Simulation summary

compound; system; theory; remark; result
4H-SiC; missing C atom (v(C)), most stable geometry for each charge state; DD-r2SCAN; not checked against measurements; "relaxation volume (charge 0) -1.8 Å³; slope of the formation energy with tensile biaxial strain in the (001) plane (charge 0) 65 meV/%; slope of the formation energy with tensile strain under uniaxial stress along [100] (charge 0, minimum over orientations) -34 meV/%; slope of the formation energy with tensile strain under uniaxial stress along [100] (charge 0, maximum over orientations) 146 meV/%"
an isolated pair of neutral Ni and Br atoms; lowest electronic state found, relative to the separate atoms; scalar-relativistic LDA; not checked against measurements; "interaction energy (0.6 Å apart) 861.2 eV; interaction energy (0.7 Å apart) 500.6 eV; interaction energy (0.8 Å apart) 287.4 eV; interaction energy (0.9 Å apart) 164.1 eV; interaction energy (1 Å apart) 96.40 eV; interaction energy (1.1 Å apart) 57.76 eV"
amorphous InGaZnO4; "O atom (bonded to 1 In, 1 Ga and 2 Zn; to 1 In, 1 Ga and 1 Zn without the defect; 2.59 Å from the defect) at an O vacancy holding two H (charge 0; as two H on metals; the missing O was bonded to 2 Ga and 1 Zn; nearest metals Ga at 1.9 Å, Zn at 2.1 Å, Ga at 2.5 Å, Ga at 3.1 Å and Zn at 3.4 Å)"; LAK on r2SCAN geometries; "such values missed their lab check; a learned potential made the glass"; quadrupole coupling C_Q of ¹⁷O 3.57 MHz
reaction PtCl(CO)* → PtCl* + CO* on Si-terminated PtSi(011) (axes b < a < c); -; r2SCAN+rVV10//rev-vdW-DF2; the same calculation in rev-vdW-DF2 missed its lab check; activation barrier from the adsorbed reactant 1.48 eV